{"formula": "O vacancy whose neighbors include 2 N in place of 2 O, near the interface of a-SiO₂ on a-InGaZnO₄", "case": "a-SiO₂ side of interface 1, d = 0.3 Å", "xc": "HISS", "remark": "one site in one model; a metastable level in HSE06; the defect moves or rebonds away from this site; includes a wider rearrangement of the stack; the same calculation in HSE06 missed its lab check", "transition level above valence band of amorphous InGaZnO4 (+1/0) [eV]": 1.67}